DFT results

| Crystal | Symmetry | System | Theory | Remark | Density of states within about 0.2 eV of the Fermi level [states/eV per atom] |
|---|---|---|---|---|---|
| Mo₂AlN | P6₃/mmc, #194 | on the lattice of Mo2CrN | HSE06 | - | 0.419 |
| Pu2O2Te | P-3m1 | - | PBEsol+U+SOC | doubtful | 0.061 |